[DFT-PBEsol] Cu3AsS4 in P-43m, +2% uniaxial strain along [110], other dimensions held: density of states within about 0.2 eV of the Fermi level = 0.343 states/eV per atom, energy relative to the unstrained cell = 2.714 meV/atom, uniaxial stress, positive in tension = 2.418 GPa
[DFT (LDA)] tetragonal CoYBN in P4/nmm, no. 129: density of states within about 0.2 eV of the Fermi level = 0.284 states/eV per atom
[DFT (LDA)] monoclinic Al3CaGe in Cm, no. 8, on the lattice of CaGa3Ge: density of states within about 0.2 eV of the Fermi level = 0.298 states/eV per atom
[DFT-HSE06] Mo6Sn2O in Fm-3m: density of states within about 0.2 eV of the Fermi level = 0.729 states/eV per atom
[SCAN] hexagonal Ag3Zn2Sr in P6/mmm, no. 191: density of states within about 0.2 eV of the Fermi level = 0.262 states/eV per atom
[rev-vdW-DF2] tetragonal Al4RhSrSi2 in P4/mmm, no. 123: density of states within about 0.2 eV of the Fermi level = 0.215 states/eV per atom
[DFT-PBEsol] trigonal In2Cu3Mg in P-3m1, no. 164: density of states within about 0.2 eV of the Fermi level = 0.283 states/eV per atom, Drude plasma energy (mean over directions) = 7.207 eV, Drude plasma energy (in the basal plane) = 7.255 eV, Drude plasma energy (along c) = 7.112 eV, resistivity times mean free path, ρλ (mean over directions) = 10.60 10⁻¹⁶ Ω m², resistivity times mean free path, ρλ (in the basal plane) = 10.72 10⁻¹⁶ Ω m²
[DFT (LDA)] tetragonal Ga2At3 in I41/amd, no. 141, +0.75% biaxial strain in the (110) plane (remark: doubtful): density of states within about 0.2 eV of the Fermi level = 0.143 states/eV per atom
[HSE06+D3(BJ)] TiSTe in P-6m2, on the lattice of MoSTe: density of states within about 0.2 eV of the Fermi level = 0.517 states/eV per atom
[DFT-PBEsol] Ti6Ga2C in P4/mmm: density of states within about 0.2 eV of the Fermi level = 1.019 states/eV per atom
[DFT-HSE06] orthorhombic CuCd2Ti6 in Fmmm, no. 69, +1.5% uniaxial strain along [010]: density of states within about 0.2 eV of the Fermi level = 0.363 states/eV per atom
[DFT-HSE06] La2Zr3Zn2 in R3m: density of states within about 0.2 eV of the Fermi level = 0.565 states/eV per atom
[rev-vdW-DF2] trigonal Ir2HfSc2 in P-3m1, no. 164, +2.25% uniaxial strain along [11-20]: density of states within about 0.2 eV of the Fermi level = 0.598 states/eV per atom
[DFT (LDA)] YScCTe in P-3m1, on the lattice of YScCSe: density of states within about 0.2 eV of the Fermi level = 0.202 states/eV per atom
[r2SCAN+SOC] monoclinic Al4N2PSb in Cm, no. 8: density of states within about 0.2 eV of the Fermi level = 0.252 states/eV per atom
[DFT-r2SCAN] orthorhombic AlGaCuZr in Pmmm, no. 47: density of states within about 0.2 eV of the Fermi level = 0.345 states/eV per atom, mean Fermi velocity = 6.076 10⁵ m/s, Drude plasma energy (mean over directions) = 4.956 eV, resistivity times mean free path, ρλ (mean over directions) = 14.67 10⁻¹⁶ Ω m²
[DFT (LDA)] hexagonal Fe3SnGe2 in P6/mmm, no. 191, -0.5% uniaxial strain along [11-20]: density of states within about 0.2 eV of the Fermi level = 1.152 states/eV per atom, spin polarisation near the Fermi level = -58.79 %, largest spin moment on one atom = 1.276 μB
[DFT-r2SCAN] orthorhombic AuPd4 in Immm, no. 71: density of states within about 0.2 eV of the Fermi level = 1.731 states/eV per atom
[DFT-r2SCAN] cubic Al3Mn5 in Im-3m, no. 229: density of states within about 0.2 eV of the Fermi level = 0.668 states/eV per atom, spin polarisation near the Fermi level = -35.95 %, largest spin moment on one atom = 3.644 μB
[vdW-DF-cx] hexagonal Ag3CuTi2 in P-6m2, no. 187, +1.5% biaxial strain in the (11-20) plane, other dimensions held: density of states within about 0.2 eV of the Fermi level = 0.783 states/eV per atom, energy relative to the unstrained cell = 7.369 meV/atom, mean in-plane stress, positive in tension = 4.388 GPa
[BEEF-vdW] Sn2PbSi in P3m1, at 1.5 GPa: density of states within about 0.2 eV of the Fermi level = 0.228 states/eV per atom
[optB88-vdW] tetragonal Rh3Sc2Ca in P4/mmm, no. 123: density of states within about 0.2 eV of the Fermi level = 0.380 states/eV per atom
[r2SCAN+rVV10] YCuAg in C2/m: density of states within about 0.2 eV of the Fermi level = 0.472 states/eV per atom
[DFT (LDA)] orthorhombic AlIn2As2N in Imm2, no. 44: density of states within about 0.2 eV of the Fermi level = 0.082 states/eV per atom